DFT results

At the LAK on r2SCAN+rVV10 geometries level, hexagonal WSe2 (2H, P63/mmc) with 12.5% Ta occupancy of the W site (2.0×10²¹ Ta atoms/cm³) (bulk layered crystal, periodic array of neutral dopants, at the undoped r2SCAN+rVV10 lattice, no spin-orbit coupling) (remark: not checked against measurements) shows a CBM weight on Ta of 2.3 % and a conduction band edge spin splitting (minority minus majority) of 0.016 eV. At the LAK on r2SCAN geometries level, β-phase Ga2O3 (C2/m) at a doping level of 3.2×10²¹ cm⁻³ (Ta substituting for 8.33% of the Ga atoms) (periodic array of neutral dopants, site beside 6 O, at the undoped r2SCAN lattice, no spin-orbit coupling) (remark: not checked against measurements; dopant states pin the Fermi level, so the carrier count is an estimate) shows a CBM weight on Ta of 16 % and a conduction band edge spin splitting (minority minus majority) of 0.184 eV.